We ran PBEsol+DMFT on Fe1 Mg1 Pd6 in Cmcm, no. 63 and found that its computed energy gap is 0.00 eV.
When CsNa2P in R3m is calculated with hybrid DFT (HSE06), the computed energy gap is 0.59 eV.
We ran AM05+U on Ni1 O4 Sr3 in Pm-3m, no. 221 (on the lattice of Sr3PbO4) and found that its computed energy gap is 0.69 eV.
We ran hybrid DFT (HSE06) on In2GaAl2BAs6 in P1 (Cm order with 30% unlike pairs) and found that its computed energy gap is 0.79 eV.